DFT results

compound  symmetry  case  method  remark  result
MgO  Fm-3m  Pt on Mg's site, neutral, 2 unpaired electrons, 1e20 defects/cm³  PBEsol (partly with r2SCAN force constants) + T-matrix and Boltzmann transport  the same calculation in r2SCAN missed its lab check; leaves out scattering by the defect's spin or reorientation  lattice thermal conductivity at 300 K (free paths limited by boundaries to 20 nm) 17.1 W/(m K); lattice thermal conductivity at 300 K (free paths limited by boundaries to 100 nm) 25.5 W/(m K); lattice thermal conductivity at 300 K (free paths limited by boundaries to 1000 nm) 31.6 W/(m K)
CCHCHCC adsorbed on the Al/Co-terminated CoAl(110) surface  -  -  rev-vdW-DF2  -  shortest bond from adsorbate C to surface Co 1.78 Å; shortest bond from adsorbate C to surface Al 2.41 Å; longest C-C bond length within the adsorbate 1.42 Å; C-H bond length within the adsorbate 1.09 Å
amorphous ternary oxide containing indium and gallium in a mole ratio of 1 to 1  -  Ga atom (neighbours O at 1.82, 1.83, 1.84 and 1.89 Å; nearest metal Ga at 2.99 Å), defect-free, quenched sample 1  r²SCAN  not checked against measurements; a learned potential made the glass  initial-state Ga 1s binding-energy shift (relative to its element's mean in the defect-free film) -0.01 eV
aqueous-phase OH⁻ attack cleaving the B–O linkage of a B(OH)2-OSi(OH)3 cluster representing borosilicate glass  -  3 further explicit waters, etchant at 1 mol/L, associative path  r2SCAN-D4/SMD//B3LYP-D4  this method missed its lab check  Gibbs energy of the reactant complex relative to the separated reactants (25 °C) -31.0 kJ/mol; Gibbs energy of the first transition state relative to the separated reactants (B-O forms and H transfer, 25 °C) 10.5 kJ/mol; Gibbs energy of the intermediate relative to the separated reactants (adduct, 25 °C) -31.6 kJ/mol; Gibbs energy of the second transition state relative to the separated reactants (B-O breaks, 25 °C) 9.3 kJ/mol; Gibbs energy of the product complex relative to the separated reactants (25 °C) -35.4 kJ/mol
SiBr3CH3(a) → SiBr3(a) + CH3(a) on the molybdenum (110) surface  -  -  RPBE//rev-vdW-DF2  not checked against measurements  reaction energy (each species adsorbed separately) -0.39 eV
cerium-doped Hf0.5Zr0.5O2 in the polar Pca2_1 phase, Ce on 12.5% of cation sites  -  (001) film at 0% biaxial strain, one quasi-random Hf14Zr14Ce4O64 cell, single domain, axis 1 the long one and 3 along the polarization as counted from fluorite  r2SCAN+rVV10  not checked against measurements  elastic constant C44 86 GPa; elastic constant C55 83 GPa; elastic constant C66 117 GPa
β-ZrF4(100)  -  ligand transfer F* + Sn(acac)2 → acac* + SnF(acac), which hands acac to a top Zr atom (originally bonded to 6 F), 1.54 nm² cell  RPBE//r2SCAN+rVV10  not checked against measurements  adsorption energy before reaction (negative if bound) 0.00 eV; reaction energy (from the separated reactants to the separated products) -0.48 eV; reaction energy (from the separated reactants to the adsorbed products, before desorption) -0.33 eV; desorption energy of the gaseous product -0.15 eV; reaction energy (from the separated reactants to the separated products, in the surface's lowest form found) -0.54 eV
S_Si at the (131) twin boundary in C54 TiSi2  -  substituting on the most open Si site, one solute atom per 0.73 nm², with a the shortest axis and c the longest  r²SCAN  not checked against measurements  segregation energy from a substitutional site in bulk TiSi2 (negative if bound) 0.22 eV
[TeOF5]⁻(aq)  -  octahedral, singlet  B3LYP-D4/C-PCM with no outer waters  -  highest harmonic wavenumber 784 cm-1
an isolated pair of neutral Ba and Ta atoms  -  lowest electronic state found, head-on collision, by centre-of-mass energy  scalar-relativistic Hartree-Fock  not checked against measurements  distance of closest approach (at 300 eV) 1.019 Å; distance of closest approach (at 1000 eV) 0.757 Å; distance of closest approach (at 3000 eV) 0.557 Å
reduced-density amorphous InGaZnO4 (ρ = 4.75 g cm⁻³)  -  Ga atom (bonded to 4 O; 3.85 Å from the defect) at interstitial H (charge -1; as a hydroxyl; nearest metals Zn at 2.5 Å, Zn at 2.5 Å, Zn at 3.2 Å, Ga at 3.6 Å and In at 3.6 Å)  LAK on r2SCAN geometries  such values missed their lab check; a learned potential made the glass; metals trap two of the electrons, and in HSE06 such forms are almost never as stable as charge +1  quadrupole coupling C_Q of ⁷¹Ga 23.5 MHz
all-amorphous Al2O3-on-In3GaZn2O8 stack  -  Al atom (bonded to 4 O at 1.77 to 2.04 Å and 1 N at 2.00 Å; bonded to the added N; 0.3 Å into the amorphous In3GaZn2O8 from the interface) at an O vacancy with added NH (charge 0; 1.1 Å into the amorphous In3GaZn2O8 from the interface) in a stack  HSE06 ΔSCF  atoms' shifts narrowly missed their lab check; one small model of the interface; the frozen core made Al's shifts 12% off in test molecules; includes this model's interface dipole  core-level Al 2p binding-energy shift (relative to the mean line inside the amorphous Al2O3 without the defect) -0.57 eV
c-Si  -  substitutional Cl  r²SCAN  may be far off, from a poor partition  Bader charge of the Cl atom (defect charge +2) -0.70 e; Bader charge of the Cl atom (defect charge +1) -0.71 e; Bader charge of the Cl atom (defect charge 0) -0.77 e
o-HfO2  Pca2_1, #29  substitutional C impurity at the O site, charge -1, spin 1/2, on the O site with 4 Hf at a mean 2.18 Å, about C1 symmetry, nucleus: O with 3 Hf at 2.02 to 2.16 Å, 2.84 Å from the atom with the most spin  PBEsol on HSE06 geometries  the electron may be partly the host's own  isotropic ¹⁷O hyperfine coupling a -5.37 MHz; axial ¹⁷O hyperfine coupling b (A∥ = a + 2b) -2.88 MHz; quadrupole coupling eQVzz/h of ¹⁷O 1.44 MHz; net spin on the atom (in its Voronoi cell) 0.018 electrons
alpha-SnO  P4/nmm, #129  interstitial Ta  r2SCAN+rVV10  -  distance from the Ta atom to its nearest neighbour, O (charge +2) 1.95 Å; distance from the Ta atom to its nearest neighbour, O (charge 0) 1.98 Å
gas-phase dissociative ionization e⁻ + Si(iBu)F2 → Si(iBu)F + F⁺ + 2 e⁻  -  -  B2GP-PLYP-D3(BJ)//ωB97X-D3(BJ)  not checked against measurements  thermochemical threshold energy at 0 K 22.57 eV